First-principles data

Q: What does DFT (r2SCAN) give for the β-pentalithium aluminate(010) surface (9.6 Å film)?
A: The average nearest-neighbor distance is 1.821 Å, the geometric slab thickness excluding atomic radii is 9.227 Å and the shortest interatomic distance d_min is 1.738 Å.

Task: estimate the GFN1-xTB (tight binding) result for arsenic at the sulfur position (site 1 of 5) in Nb₂W₂S₅Se₃ (P3m1) (1 in 15).
Answer: DOS near EF (about ±0.4 eV) 0.637 states/eV per atom

Q: What does DFT (r2SCAN) give for gallium at the platinum position (site 2 of 4) in Pt₄Ni₄Ge₃Si₅ (Pm) (25% Ga) (remark: doubtful: this method may have relaxed the cell to another structure than the given one)?
A: The DOS near EF (about ±0.4 eV) is 0.299 states/eV per atom.

Q: What does DFT (r2SCAN) give for a neutral hydrogen interstitial defect in tungsten mononitride (P3m1) (36-atom cell)?
A: The largest host-atom relaxation distance is 0.065 Å.